At the r2SCAN meta-GGA level, a Zn atom (bonded to 4 O; 3.01 Å from the defect) at interstitial H (charge -1; as H on metal; nearest metals Zn at 1.6 Å, Ga at 1.9 Å, Zn at 2.7 Å, Zn at 3.0 Å and Zn at 3.6 Å) in InGaZnO4 in the amorphous state (remark: such values missed their lab check; a learned potential made the glass; usually not the lowest form at this charge) shows a quadrupole coupling C_Q of ⁶⁷Zn of 19.1 MHz and a field-gradient asymmetry η of 0.30.